Simulation summary

Q: What does r²SCAN+rVV10 give for the reaction O-Hf(NEt2)3* + H2S → O-Hf(NEt2)2(SH)* + HNEt2 (co-reactant's ligand exchange; following O-H* + Hf(NEt2)4 → O-Hf(NEt2)3* + HNEt2; the grafted Hf is bonded to one O and one OH of the surface) on α-cristobalite SiO2(101) with 4.9 single silanols per nm² (1.63 nm² cell) (remark: not checked against measurements)?
A: The adsorption energy before reaction, E(adsorbed) − E(separated) is -0.46 eV, the energy of the separated products relative to the separated reactants is -0.16 eV, the E(separated products, best site found) − E(separated reactants) is -0.46 eV, the reaction energy ΔE, separated reactants → adsorbed products (before desorption) is -0.72 eV and the desorption energy of the volatile product is 0.56 eV.

Task: estimate the r²SCAN+rVV10 result for the etch step (*Si)2(*SiH)CF + HF(g) → (*Si)(*SiH)CHF + *SiF (HF breaking the C-Si back bond; C in place of the reacting Si atom) on H-terminated Si(100)-(2×1) (one H per dimer atom) (1.18 nm² surface cell) (remark: not checked against measurements).
Answer: E<sub>ads</sub> = E(surface + reactant) − E(surface) − E(reactant) -0.41 eV and energy of reaction (infinitely separated reactants to product) -0.97 eV